DFT results

V6WFe (space group Amm2, #38), +1% (001) biaxial strain, out-of-plane dimension fixed
functional: SevenNet-l3i5 (machine-learned potential)
E_strained − E_unstrained: 3.369 meV atom⁻¹
mean in-plane stress (negative in compression): 3.930 GPa

SrCaMg2Ag4 (space group Pmm2, #25), biaxial ε∥ = +2.4%, (010) plane
functional: PET-MAD-S 1.6 (machine-learned potential)
E_strained − E_unstrained: 5.397 meV atom⁻¹
mean in-plane stress (negative in compression): 1.468 GPa

NiVO4 (space group Imma, #74), biaxial ε∥ = -2.4%, (001) plane
functional: PBEsol
remark: doubtful
E_strained − E_unstrained: 19.29 meV atom⁻¹
mean in-plane stress (negative in compression): -14.30 GPa

bismuth diselenide (BiSe2) (space group C2/m, #12), +1.5% (001) biaxial strain, out-of-plane dimension fixed
functional: PET-MAD-S 1.6+D3(BJ) (machine-learned potential)
E_strained − E_unstrained: 3.735 meV atom⁻¹
mean in-plane stress (negative in compression): 1.384 GPa